ZnCo2Er3 (P4/mmm) / PET-OMat-S (machine-learned potential) / lowest optical phonon at the zone centre (negative if imaginary) 49.03 cm⁻¹
Ru5MnSi4 (P4/mmm) / mBEEF (remark: not the ground state) / density of states within about 0.2 eV of the Fermi level 0.335 states/eV per atom / largest spin moment on one atom 3.766 μB
Au5Os4 (I4/mmm) / DFT-r2SCAN / bulk modulus 223 GPa
GaPd2Zr (P63/mmc) / PET-MAD-S 1.6 (machine-learned potential) / lowest optical phonon at the zone centre (negative if imaginary) 67.46 cm⁻¹
YBaSe2H (P4/mmm) / DFT-r2SCAN / bulk modulus 51 GPa
Si5CSn4 (R3m), +0.5% biaxial strain in the (11-20) plane / DFT-PBEsol / density of states within about 0.2 eV of the Fermi level 0.101 states/eV per atom / energy relative to the unstrained cell 0.506 meV/atom / mean in-plane stress, positive in tension 0.729 GPa
BiSnCd2Au (P3m1) / DFT-HSE06 / density of states within about 0.2 eV of the Fermi level 0.433 states/eV per atom
SnPbSSe (Pmm2) / rVV10 / electron effective mass 0.13 m_e
CdAsI (P21/m), biaxially strained by +1.5% in the (001) plane / HSE06+D3(BJ) / density of states within about 0.2 eV of the Fermi level 0.132 states/eV per atom
Pt2UGe2 (I4/mmm) / AM05 (remark: doubtful: it includes the strain energy of another functional's geometry) / formation energy -0.41 eV/atom
NiKSbBr2Cl4 (C2) / PET-OMat-S (machine-learned potential) / bulk modulus 16 GPa
NiMnCeGe2 (I-4m2) / DFT-PBEsol / volume 16.7 Å³/atom
Ca3HfTiMnO9 (P3m1) / MACE-MPA-0 (machine-learned potential) / lowest optical phonon at the zone centre (negative if imaginary) -176.8 cm⁻¹
FeCo10Ni (Pmm2) / HSEsol / theoretical band gap 0.00 eV
Cd4MnPd5 (P4/mmm), spins alternating (110) planes / DFT-PBEsol / density of states within about 0.4 eV of the Fermi level 0.313 states/eV per atom / largest spin moment on one atom 3.845 μB
BiGd4SbO4 (P4/mmm) / DFT-r2SCAN / volume 20.6 Å³/atom
YSn2 (P6/mmm) / SCAN / volume 26.6 Å³/atom
Ta7SrO9 (P4/mmm) / DFT-PBEsol / lowest optical phonon at the zone centre (negative if imaginary) 36.32 cm⁻¹
MgSrSi (Pnma), +2% [100] uniaxial strain, lateral dimensions fixed / PET-MAD-S 1.6 (machine-learned potential) / energy relative to the unstrained cell 3.132 meV/atom / uniaxial stress, positive in tension 1.939 GPa
Sn3Pb4S6Se (Cm) / DFT (LDA) (remark: doubtful: it includes the strain energy of another functional's geometry) / formation energy -0.67 eV/atom
Rh4HfLa2Si3 (P-4m2) / DFT-r2SCAN / formation energy -1.07 eV/atom
SnMn2 (P-62m) / SCAN+rVV10 / theoretical band gap 0.00 eV
MoTa2O8 (Cmm2), 10 GPa / DFT-r2SCAN / longest distance from Mo to its first shell of neighbours 1.881 Å / change in volume -4.242 %
Sn2Co (I4/mcm), +1.6% equibiaxial strain in (100), other strain components zero / DFT-PBEsol / density of states within about 0.2 eV of the Fermi level 0.531 states/eV per atom / energy relative to the unstrained cell 7.756 meV/atom / mean in-plane stress, positive in tension 4.183 GPa